DFT results

A 2D sheet of gallium monosulfide (R-3m, #166) (number of layers: 1) was studied in HSE06 hybrid DFT, where its EA equals 3.35 eV.

Within HSE06@PBE, a (110)-oriented surface of chernovite-(Y) (yttrium orthoarsenate) (d_slab = 7.5 Å) is found to have a calculated min. direct gap of 5.488 eV.

A 2D sheet of Ti2N2ClBr (Pmm2, #25) (number of layers: 3) was studied in r2SCAN+rVV10 (remark: doubtful), where its ionization energy equals 5.73 eV.

a (010)-oriented GaAgSeTe surface (Cm, #8) (d_slab = 7.9 Å) was studied in DFT-LDA (remark: doubtful: the cells may differ in a second way, such as a distortion that only some of them made, so their differences needn't come from the stated change), where its average DOS within approximately ±0.2 eV of the Fermi level equals 0.200 states/eV per atom.